Computed values

Compound; Space group; Case; Method; Remark; Result
vacancy-ordered double perovskite Rb2PdBr6(110) surface; -; 10.9 Å thick film; HISS; -; electron affinity (EA) 5.49 eV
hexagonal Ho2O3; -; -; HSE03; not the ground state; max. atomic spin moment m_s 3.942 μB
Cu1 Sn3 Sr3; P-1; -; DFT-HSE06; -; N(E) within ~0.4 eV of E_F 0.262 states/eV per atom
Te4 Ti1(110) surface; P4/mcc; 18.2 Å thick film; DFT-r2SCAN; -; N(E) within ~0.2 eV of E_F 0.274 states/eV per atom
Ca1 Cu2 O3; Pmmn; Au atom occupying a Cu lattice site, 1 in every 16 substituted; DFT (LDA); doubtful: it includes the strain energy of another functional's geometry; substitution energy E_sub 1.46 eV
HfSnS2Se2; C2; P substituting for S (3-fold site), 1 in 8; DFT-r2SCAN; -; substitution energy E_sub 2.08 eV
Ge1 S1 Se5 Sn2; Cm; -; r²SCAN+rVV10; -; computed energy band gap 0.72 eV
Al4 Ir1 Ni2 Pt1(100) surface; I4mm; 8.1 Å thick film; OFR2; -; N(E) within ~0.2 eV of E_F 0.391 states/eV per atom
Nb1 Pt1 S1 Se1 Te2; -; two-dimensional structure; DFT (LDA); doubtful; workfunction 4.70 eV
Ag1 Bi2 Cl1 Se3(010) surface; P21/m; 6.1 Å thick film; DFT-r2SCAN; -; electron affinity (EA) 4.06 eV
Mn3 Ni2(001) surface; P4/mmm; 7.6 Å thick film; AM05; -; "N(E) within ~0.2 eV of E_F 1.602 states/eV per atom; spin polarization near the Fermi level -0.38 %; max. atomic spin moment m_s 3.089 μB"
NaZnAsO4; I-4; (100) surface, 12.8 Å film; DFT (LDA); doubtful: it includes the strain energy of another functional's geometry; surface energy σ 0.81 J/m²